fluorinated α-Al2O3(0001) with 15.3 F/nm², reaction Al* + 3 F* + 3 CH3COOH(g) → Al vacancy + Al(CH3COO)3(g) + 3 HF(g) at a top Al atom (originally bonded to 3 O and 3 F), in-plane supercell area: 1.37 nm2 | ωB97M-V//r2SCAN+rVV10 (remark: r2SCAN+rVV10 missed its lab check on which materials etch) | energy change of the overall reaction per etched atom 4.24 eV
TiN(111)/o-Hf0.5Zr0.5O2/TiN(111) capacitor, N atom (bonded to 3 Ti at 2.13 to 2.16 Å and 2 Zr at 2.17 to 2.28 Å; 2.9 Å from the defect's centre; 1.3 Å outside the electrode's outer plane that the polarization points towards) at F on O's site (1.1 Å outside the electrode's outer plane that the polarization points towards) in a stack | r2SCAN (remark: one small model of the interface; includes a wider rearrangement of the stack; atoms move off their sites; the stack's own moments are left out) | Bader partial charge q of nitrogen (ground state) -1.84 e
Ga2O3 in the amorphous state, Ga atom (bonded to 4 O; 3.24 Å from the defect) at an O vacancy holding one H (charge -1; as H on metal; the missing O was bonded to 3 Ga; nearest metals Ga at 1.9 Å, Ga at 1.9 Å, Ga at 2.0 Å, Ga at 2.6 Å and Ga at 3.2 Å) | LAK on r2SCAN geometries (remark: such values missed their lab check; a learned potential made the glass; metals trap two of the electrons) | ⁷¹Ga C_Q 6.8 MHz
Zr-doped Σ11 (113)[1-10] symmetric tilt grain boundary in bcc Mo, solute on the Mo site 3.1 Å away from the interface plane, boundary area of 0.99 nm² per solute atom | r2SCAN (remark: this method missed its lab check) | solute binding energy relative to a substitutional site in bulk Mo, negative if bound -0.36 eV
polar orthorhombic (Pca21) ZrO2 with Be on 3.12% of the cation sites and compensating vacancies on 1.56% of the O sites, uniform cation-plane-crossing switching path through Pbcm (oxygen crosses), (111) film, ε_biax = +2%, one quasirandom Zr31BeO63 cell | HSE06 on r2SCAN+rVV10 geometries | computed energy gap (at the transition state) 4.67 eV
amorphous indium zinc oxide with an atomic In:Zn ratio of 1:5, O atom (bonded to 2 In and 2 Zn; 3.66 Å from the defect) at interstitial H (charge -1; as a hydroxyl; nearest metals Zn at 2.5 Å, Zn at 2.5 Å, Zn at 2.5 Å, Zn at 2.6 Å and Zn at 3.1 Å) | HSE06 on r2SCAN geometries (remark: such values missed their lab check; a learned potential made the glass; it may ionize in a larger cell; metals trap two of the electrons, and in HSE06 such forms are almost never as stable as charge +1) | ¹⁷O NMR quadrupolar coupling parameter C_Q 2.66 MHz
hydroxylated anatase TiO2(001), with 4.7 terminal OH per nm², N atom (in C4H13N2Si; bonded to 2 C and Si) of the adsorbed product of the step O-H* + SiH(NMe2)3 → O-SiH(NMe2)2* + HNMe2, coverage 0.78 per nm² | r2SCAN ΔSCF on r2SCAN+rVV10 geometries (remark: its lab check passed, but had no case like this; the real surface's full reconstruction is left out; the product may have lower forms) | BE(N 1s) relative to E_vac of the surface prior to adsorption (single-line experimental calibration) 403.90 eV
clean CoSi2(111) with the surface stacking sequence Si/Co/Si, W atom (bonded to O and 4 Cl, and to Si and Co of the surface) of intact adsorbed WOCl4, 0.91 nm⁻² coverage | RPBE ΔSCF on r2SCAN+rVV10 geometries (remark: its lab check passed, but had no case like this; partly dissociated, with a bond stretched by over 18%; its calibration, in a metal, may not carry over; at best metastable, as a reacted form is lower; less sure for a transition metal in a compound) | W 4f7/2 binding energy (referenced to the Fermi level, calibrated to one measured line) 32.32 eV
wurtzite aluminum nitride, Mg_{Al}-Ti_{Al}, charge -1, spin 1/2, about Cs symmetry, nucleus: Al with 4 N at 1.84 to 1.90 Å, 3.12 Å from the atom with the most spin, mean of 2 alike | PBEsol on HSE06 geometries (remark: the isotropic part lacks core polarization) | a_iso(²⁷Al) 7.42 MHz | ²⁷Al anisotropic hyperfine constant b (A∥ = a + 2b) 0.93 MHz
(2×2) phase of fcc-site O on Pt(111) at 1/4 ML coverage, O atom (in OH; bonded to H, and to Pt of the surface) of reacted acetic acid (split into C2H3O (on O and Pt) and OH (on Pt)), 0.94 nm⁻² coverage | r2SCAN ΔSCF on r2SCAN+rVV10 geometries (remark: not checked against measurements; other products may be lower) | O 1s CLS with the bare substrate's work function added, vs. gaseous AcOH (O site bonded to H and C) -4.92 eV | initial-state part of the O 1s shift (relative to O bonded to H and C in gaseous AcOH, after adding the adsorbate-free surface's work function) -0.57 eV | final-state (screening) part of the O 1s shift (relative to O bonded to H and C in gaseous AcOH, after adding the adsorbate-free surface's work function) -4.35 eV
H-terminated 4H-SiC(0001) (one H per top Si) with 3.1 H per nm² replaced by Br, reaction H(surface) + HBr(g) → Br(surface) + H2(g), in-plane supercell area: 0.98 nm2 | RPBE//r2SCAN+rVV10 (remark: r2SCAN+rVV10 missed its lab check on metals; on the hexagonally stacked one of this polytype's two terraces) | average reaction energy from zero to this coverage -0.54 eV | ΔEr averaged over the coverage interval starting at 1.0 nm⁻² and ending at this coverage -0.54 eV
Rh(100) + 10.5 I/nm² (adsorbed on the bare surface), reaction 1/2 I2(g) → I(surface), in-plane supercell area: 1.15 nm2 | r2SCAN+rVV10 (remark: this method missed its lab check; a rebuilt layer, which a real surface needn't reach; its electronic state is in doubt; r2SCAN+rVV10's magnetism here may be an artefact) | average reaction energy from zero to this coverage -1.81 eV | ΔEr averaged over the coverage interval starting at 7.0 nm⁻² and ending at this coverage -0.63 eV